Compound & Space group & Case & Theory & Remark & Relaxed work of separation W_sep in the 1×1 surface cell (both surfaces combined) [J/m²] \\
\hline
Zn & P63/mmc & cleavage on the (11-20) plane, cut between atomic planes 1.30 Å apart & r2SCAN & not checked against measurements; may depend on the slab's thickness & 2.04 \\